GeBiSbTe3Se, sheet / DFT (PBEsol) / valence band maximum below the vacuum level: 5.12 eV